First-principles data

We ran DFT-LDA on AlInPdBa (R3m) and found that its density of electronic states g(E) within roughly 0.2 eV on either side of the Fermi level is 0.816 states/eV per atom and its Fermi-surface average of v_F is 3.943 10⁵ m/s.

We ran HSE06 hybrid DFT on Ru3Zr5 (P4/mmm) (-0.75% axial strain in the [110] direction) and found that its density of electronic states g(E) within roughly 0.2 eV on either side of the Fermi level is 0.526 states/eV per atom, its E_strain is 0.543 meV per atom and its uniaxial stress (tension positive) is -1.353 GPa.

We ran r2SCAN meta-GGA on LaNiGa3 (I4mm) and found that its density of electronic states g(E) within roughly 0.2 eV on either side of the Fermi level is 0.468 states/eV per atom, its direction-averaged Drude plasma frequency is 4.799 eV, its ab-plane unscreened plasma frequency is 4.934 eV, its ω_p ∥ c is 4.518 eV, its ρ_0λ averaged over transport directions is 13.08 10⁻¹⁶ Ω m² and its ab-plane ρ × λ is 12.49 10⁻¹⁶ Ω m².

We ran DFT-LDA on AlPdAgZr (F-43m) and found that its density of electronic states g(E) within roughly 0.2 eV on either side of the Fermi level is 0.401 states/eV per atom and its Fermi-surface average of v_F is 4.776 10⁵ m/s.

We ran HSE03 on Ti3TaC4 (Pm-3m) and found that its density of electronic states g(E) within roughly 0.2 eV on either side of the Fermi level is 0.165 states/eV per atom.

We ran MS2 on Ga4Ta2Sc (I4/mmm) and found that its density of electronic states g(E) within roughly 0.2 eV on either side of the Fermi level is 0.370 states/eV per atom.

When GaIrTiSc (P4mm) is calculated with LAK, the density of electronic states g(E) within roughly 0.2 eV on either side of the Fermi level is 0.833 states/eV per atom and the Fermi-surface average of v_F is 2.470 10⁵ m/s.

We ran optB88-vdW on SnNI (P4/nmm) and found that its density of electronic states g(E) within roughly 0.2 eV on either side of the Fermi level is 0.723 states/eV per atom.

We ran BLYP on Ga2Ir2YMg (P-3m1) (under biaxial strain of +2% in the (0001) plane, other dimensions fixed) and found that its density of electronic states g(E) within roughly 0.2 eV on either side of the Fermi level is 0.325 states/eV per atom.

We ran DFT (PBEsol) on AlCuMo2 (I4/mmm) (same cell size and shape as V2CuAl) and found that its density of electronic states g(E) within roughly 0.2 eV on either side of the Fermi level is 0.485 states/eV per atom, its Fermi-surface average of v_F is 5.652 10⁵ m/s, its direction-averaged Drude plasma frequency is 6.436 eV, its ab-plane unscreened plasma frequency is 7.132 eV, its ω_p ∥ c is 4.747 eV and its ρ_0λ averaged over transport directions is 8.179 10⁻¹⁶ Ω m².

We ran DFT (PBEsol) on AlGa2NSb2 (Imm2) and found that its density of electronic states g(E) within roughly 0.2 eV on either side of the Fermi level is 0.137 states/eV per atom.

We ran BEEF-vdW on La2Ni2Sn (Immm) (on the lattice of La2Pd2Sn) and found that its density of electronic states g(E) within roughly 0.2 eV on either side of the Fermi level is 0.598 states/eV per atom.